Computed values

We ran hybrid DFT (HSE06) on selenium replacing bromine (Se_Br) (2-fold site) in InCdBr3 (Pnma) (1 out of 24) and found that its substitutional energy is 1.39 eV.

When a Rb dopant on a K site (8-fold site) in orthorhombic K<sub>2</sub>As<sub>3</sub> (Fmmm) (1 in every 12 substituted) is calculated with SevenNet-l3i5 (machine-learned potential), the substitutional energy is 0.01 eV.

When iridium replacing cobalt (Ir_Co) in CoPtNi2Al4 (P4mm) (1 out of 4) is calculated with AM05 (remark: doubtful: it includes the strain energy of another functional's geometry), the substitutional energy is -0.63 eV.

When Cl substituting for F (6-fold site) in K2ZnF4 (I4/mmm) (1 in 20) is calculated with hybrid DFT (HSE06), the substitutional energy is 2.57 eV.

We ran PET-OMat-S (machine-learned potential) on germanium replacing carbon (Ge_C) in YMn2Al2C (P4/mmm) (1 out of 4) and found that its substitutional energy is 0.30 eV.

We ran DFT (r2SCAN) on C substituting for N in ZrTa2N (P4/nmm) (1 in 8) and found that its substitutional energy is 1.49 eV.

We ran SevenNet-l3i5 (machine-learned potential) on Li substituting for Pd in Y2Pd2In (P4/mbm) (1 in 12) and found that its substitutional energy is 1.45 eV.

We ran MACE-MPA-0 (machine-learned potential) on zinc replacing silver (Zn_Ag) (3-fold site) in Ag2BiO3 (Pnn2) (1 out of 8) and found that its substitutional energy is -2.20 eV.

When tellurium replacing sulfur (Te_S) in rock-salt YS (Fm-3m) (1 out of 16) is calculated with DFT (PBEsol), the substitutional energy is 2.18 eV.

We ran DFT (r2SCAN) on selenium replacing chlorine (Se_Cl) (site 4 of 4) in KMo2O2Cl7 (C2/c) (1 out of 14) and found that its substitutional energy is 1.74 eV.

When phosphorus replacing sulfur (P_S) (next to 1 Ag, 3 Ba and 2 Bi) in Ba2Ag5BiS6 (C2/m) (1 out of 18) is calculated with DFT (PBEsol), the substitutional energy is 1.98 eV.

When aluminum replacing cobalt (Al_Co) in Ir2CoPt (P4mm) (1 out of 8) is calculated with DFT (PBEsol), the substitutional energy is -1.70 eV.